Crystal; Space group; Functional; Result
BiMgO3; Pnma; r2SCAN meta-GGA; "sunlight absorbed by an opaque piece 72 %; daylight through a 10 nm film 66 %; width of hyperbolic range 0.45 eV; mean interband ε2 from 800 to 2500 nm 4.8"
Hf2Ni2Rh4C; I4/mmm; r2SCAN meta-GGA; "sunlight absorbed by an opaque piece 45 %; daylight through a 10 nm film 15 %; width of hyperbolic range 0.00 eV; mean interband ε2 from 800 to 2500 nm 29"
Hg2TeS; I-42d; r²SCAN+rVV10; "sunlight absorbed by an opaque piece 68 %; daylight through a 10 nm film 40 %; width of hyperbolic range 0.00 eV; mean interband ε2 from 800 to 2500 nm 4.0"
Zr2VZnN; P4/mmm; r2SCAN meta-GGA; "sunlight absorbed by an opaque piece 46 %; daylight through a 10 nm film 18 %; width of hyperbolic range 0.00 eV; mean interband ε2 from 800 to 2500 nm 30"
LaCeVN4; Cmcm; r2SCAN meta-GGA; "sunlight absorbed by an opaque piece 61 %; daylight through a 10 nm film 35 %; width of hyperbolic range 0.00 eV; mean interband ε2 from 800 to 2500 nm 7.3"
CrMnGaC; R3m; r2SCAN meta-GGA; "sunlight absorbed by an opaque piece 46 %; daylight through a 10 nm film 18 %; width of hyperbolic range 0.00 eV; mean interband ε2 from 800 to 2500 nm 32"
rock salt europium(II) telluride; Fm-3m; r²SCAN+rVV10; "sunlight absorbed by an opaque piece 78 %; daylight through a 10 nm film 75 %; mean interband ε2 from 800 to 2500 nm 5.0"
Yb2YSbO6; P21/c; r2SCAN meta-GGA; "sunlight absorbed by an opaque piece 82 %; daylight through a 10 nm film 72 %; width of hyperbolic range 0.00 eV; mean interband ε2 from 800 to 2500 nm 5.2"
EuTiO3; Pm-3m; r2SCAN meta-GGA; "sunlight absorbed by an opaque piece 80 %; daylight through a 10 nm film 90 %; mean interband ε2 from 800 to 2500 nm 8.7"
Ta4N5; I4/m; r2SCAN meta-GGA; "sunlight absorbed by an opaque piece 36 %; daylight through a 10 nm film 20 %; width of hyperbolic range 0.81 eV; mean interband ε2 from 800 to 2500 nm 10"
TiSnSe3; P21/m; r²SCAN+rVV10; "sunlight absorbed by an opaque piece 60 %; daylight through a 10 nm film 45 %; width of hyperbolic range 0.00 eV; mean interband ε2 from 800 to 2500 nm 16"
Ca2LaGaO; P4/mmm; r2SCAN meta-GGA; "sunlight absorbed by an opaque piece 55 %; daylight through a 10 nm film 32 %; width of hyperbolic range 0.00 eV; mean interband ε2 from 800 to 2500 nm 18"
RbCuBr3; I4/mmm; r²SCAN+U+rVV10; "sunlight absorbed by an opaque piece 68 %; daylight through a 10 nm film 80 %; width of hyperbolic range 0.20 eV; mean interband ε2 from 800 to 2500 nm 12"
FrKSb3; Fmmm; r²SCAN+rVV10; "sunlight absorbed by an opaque piece 72 %; daylight through a 10 nm film 58 %; width of hyperbolic range 0.00 eV; mean interband ε2 from 800 to 2500 nm 6.5"
KCuTiSeS2; P21/m; r2SCAN meta-GGA; "sunlight absorbed by an opaque piece 69 %; daylight through a 10 nm film 49 %; width of hyperbolic range 0.00 eV; mean interband ε2 from 800 to 2500 nm 3.0"
Cu3V4S8; Cm; r2SCAN meta-GGA; "sunlight absorbed by an opaque piece 66 %; daylight through a 10 nm film 42 %; width of hyperbolic range 0.00 eV; mean interband ε2 from 800 to 2500 nm 10"
C; Fmmm; r²SCAN+rVV10; "sunlight absorbed by an opaque piece 73 %; daylight through a 10 nm film 57 %; width of hyperbolic range 0.00 eV; mean interband ε2 from 800 to 2500 nm 10"
TiNbMoAl; F-43m; r2SCAN meta-GGA; "sunlight absorbed by an opaque piece 40 %; daylight through a 10 nm film 18 %; mean interband ε2 from 800 to 2500 nm 55"
Ti2CrCoIr2Ga2; P-4m2; r2SCAN meta-GGA; "sunlight absorbed by an opaque piece 50 %; daylight through a 10 nm film 19 %; width of hyperbolic range 0.00 eV; mean interband ε2 from 800 to 2500 nm 19"
Tl6PoO12; R-3; r2SCAN meta-GGA; "sunlight absorbed by an opaque piece 79 %; daylight through a 10 nm film 69 %; width of hyperbolic range 0.00 eV; mean interband ε2 from 800 to 2500 nm 1.7"
LaCdSnH; P4/nmm; r2SCAN meta-GGA; "sunlight absorbed by an opaque piece 46 %; daylight through a 10 nm film 16 %; width of hyperbolic range 0.00 eV; mean interband ε2 from 800 to 2500 nm 25"
HfRuIrGa; F-43m; r2SCAN meta-GGA; "sunlight absorbed by an opaque piece 49 %; daylight through a 10 nm film 19 %; mean interband ε2 from 800 to 2500 nm 18"
BiSbAs; Cm; r²SCAN+rVV10; "sunlight absorbed by an opaque piece 33 %; daylight through a 10 nm film 9 %; width of hyperbolic range 0.00 eV; mean interband ε2 from 800 to 2500 nm 53"
TaVRuGa; F-43m; r2SCAN meta-GGA; "sunlight absorbed by an opaque piece 48 %; daylight through a 10 nm film 13 %; mean interband ε2 from 800 to 2500 nm 1.6"
CaAgSb; P-62m; r2SCAN meta-GGA; "sunlight absorbed by an opaque piece 56 %; daylight through a 10 nm film 21 %; width of hyperbolic range 0.00 eV; mean interband ε2 from 800 to 2500 nm 2.3"
MoGa4; Im-3m; r2SCAN meta-GGA; "sunlight absorbed by an opaque piece 56 %; daylight through a 10 nm film 23 %; mean interband ε2 from 800 to 2500 nm 11"
La2CSe; R-3m; r2SCAN meta-GGA; "sunlight absorbed by an opaque piece 70 %; daylight through a 10 nm film 60 %; width of hyperbolic range 0.00 eV; mean interband ε2 from 800 to 2500 nm 7.5"
Sn3AsSCl; P21/m; r²SCAN+rVV10; "sunlight absorbed by an opaque piece 52 %; daylight through a 10 nm film 20 %; width of hyperbolic range 0.00 eV; mean interband ε2 from 800 to 2500 nm 11"
KHgSb; P63/mmc; r²SCAN+rVV10; "sunlight absorbed by an opaque piece 63 %; daylight through a 10 nm film 31 %; width of hyperbolic range 0.00 eV; mean interband ε2 from 800 to 2500 nm 8.3"
Ca2Sc2Si2O; I4/mmm; r2SCAN meta-GGA; "sunlight absorbed by an opaque piece 59 %; daylight through a 10 nm film 37 %; width of hyperbolic range 0.00 eV; mean interband ε2 from 800 to 2500 nm 13"
Ti3CoBe8; R3m; r2SCAN meta-GGA; "sunlight absorbed by an opaque piece 42 %; daylight through a 10 nm film 18 %; width of hyperbolic range 0.00 eV; mean interband ε2 from 800 to 2500 nm 43"
UBN; Cmcm; r2SCAN meta-GGA; "sunlight absorbed by an opaque piece 50 %; daylight through a 10 nm film 27 %; mean interband ε2 from 800 to 2500 nm 29"